Calculated properties

ordinary Si-Si bond with 2 additional chlorine atoms close to the interface between SiO2 and silicon(001), model 2, Si side of interface 1, d = 1.9 Å / HSE (remark: one site in one model; one charge is only metastable; the defect moves or rebonds away from this site; its rebonding leaves an atom further out short of a bond; this method missed its lab check) / transition level above valence band of Si (+2/+1): -0.29 eV
bare (010) surface of β-Ga2O3, etch step *GaCl2 + HCl(g) → *GaCl2-Cl + H (on 1 O), where Cl is shared with Ga (HCl splitting its H-Cl bond; once the site has reacted with 2 HCl), 1.37 nm² supercell / RPBE//r2SCAN+rVV10 (remark: not checked against measurements; other bonds change too; the surface is metastable, as it has a lower form) / reaction energy (from the separated reactants to the product): -1.01 eV
H interstitial near the o-HfO2(100)/a-SiO2 interface, 6.4 Å deep in the amorphous SiO2 measured from interface #1, number of bonds: 1 to O for charge +1 e, 1 to Si for charge -1 e / HSE (remark: one site in one model; a metastable level; the H stays a proton, with its electrons on the stack's own atoms; its depth differs with its charge; this method missed its lab check) / transition level above valence band of orthorhombic HfO2 (0/-1): 3.73 eV / transition level below conduction band of orthorhombic HfO2 (0/-1): 2.30 eV / transition level above valence band of amorphous SiO2 (0/-1): 4.19 eV / transition level below conduction band of amorphous SiO2 (0/-1): 3.28 eV
wurtzite zinc(II) oxide, Pt_Zn center, 1E20 defects/cm3, defect charge -1 e, 1 unpaired e⁻, Pt relaxed away from the ideal site, free-carrier scattering not included / HSE06 (partly with r2SCAN force constants) + T-matrix and Boltzmann transport (remark: the same calculation in r2SCAN missed its lab check on dopants that give free carriers; the defect's scattering is probably a little low; leaves out scattering by the defect's spin or reorientation) / mean phonon-defect scattering rate (1.5 THz): 62 ns⁻¹ / mean phonon-defect scattering rate (2 THz): 110 ns⁻¹ / mean phonon-defect scattering rate (3 THz): 81 ns⁻¹ / mean phonon-defect scattering rate (4 THz): 77 ns⁻¹
gas-phase ligand exchange TaH3Cp2 + AlCl3 → TaH3CpCl + AlCpCl2 / PW6B95-D3(BJ)//ωB97X-D3(BJ) (remark: not checked against measurements) / transition-state enthalpy at 298 K (relative to the separated reactants, singlet path, step 2 of 2): 72.0 kJ/mol
amorphous In-Zn oxide (In:Zn = 1:5), O atom (bonded to 2 In and 2 Zn; 2.97 Å from the defect) at an O vacancy holding two H (charge +2; as one H on metal and a hydroxyl; the missing O was bonded to 4 Zn; nearest metals Zn at 1.7 Å, Zn at 2.0 Å, Zn at 2.2 Å, Zn at 2.6 Å and In at 3.1 Å) / LAK on r2SCAN geometries (remark: such values missed their lab check; a learned potential made the glass; includes a lasting rearrangement of the glass) / quadrupole coupling C_Q of ¹⁷O: 2.25 MHz
amorphous indium-zinc oxide (5:1 In:Zn), O atom (bonded to 4 In; 3.56 Å from the defect) at an O vacancy holding one H (charge +1; as H on metal; the missing O was bonded to 3 In and 1 Zn; nearest metals In at 1.8 Å, In at 2.0 Å, Zn at 2.2 Å, In at 2.4 Å and In at 3.4 Å) / r²SCAN (remark: not checked against measurements; a learned potential made the glass; includes a lasting rearrangement of the glass; without the cell's charged background, about 0.2 eV higher per unit of positive charge; with the core hole its sign may differ) / initial-state O 1s binding-energy shift (relative to its element's mean in the defect-free film): 0.49 eV / initial-state O 1s binding-energy shift (relative to the same atom without the defect): -0.01 eV
isolated Zn adatom at the A step of stepped Al(111) (square microfacet) / transition-state theory on r2SCAN+rVV10 (remark: this method missed its lab check on barriers) / rate per path of hopping along the step's foot (25 °C): 1.1e+06 s⁻¹ / rate per path of hopping along the step's foot (100 °C): 2.2e+07 s⁻¹ / rate per path of hopping along the step's foot (250 °C): 7.1e+08 s⁻¹ / rate per path of hopping along the step's foot (400 °C): 4.8e+09 s⁻¹